Calculated properties

- HfSnO₄ (P2/c, no. 13), neutral v_Hf defect: r2SCAN change of the net moment by a vacancy 0.00 μB
- Sr₄Cu₂O₇ (P2₁/c, no. 14), neutral v_O defect: r2SCAN change of the net moment by a vacancy 0.00 μB
- La₂Hg₃O₆ (R-3c, no. 167), neutral v_O defect: r2SCAN change of the net moment by a vacancy 0.00 μB
- RbFeTi₃O₈ (Cm, no. 8), neutral v_Ti defect: r²SCAN+U change of the net moment by a vacancy 2 μB
- GaAlTe2 (P-6m2), neutral Ga vacancy: r2SCAN change of the net moment by a vacancy 0.30 μB
- GdScO₂ (R-3m, no. 166), neutral v_O defect: r2SCAN change of the net moment by a vacancy 2 μB
- LaTa₂N₄ (Pnma, no. 62), neutral v_N defect: r2SCAN change of the net moment by a vacancy 0.00 μB
- Mg₃HgTe₄ (P-43m, no. 215), neutral v_Hg defect: r²SCAN+rVV10 change of the net moment by a vacancy 1.98 μB
- Sr2RuTaO6 (C2/m), neutral O vacancy: r2SCAN change of the net moment by a vacancy 0.00 μB
- AgZn₂GaSe₄ (I-42m, no. 121), neutral v_Se defect: r2SCAN change of the net moment by a vacancy 0.00 μB
- Cu₃AlS₄ (P-43m, no. 215), neutral v_Cu defect: r2SCAN change of the net moment by a vacancy 0.00 μB
- TmMnGe (Pnma), neutral Mn vacancy: r2SCAN (remark: 4f moments left out) change of the net moment by a vacancy 3.89 μB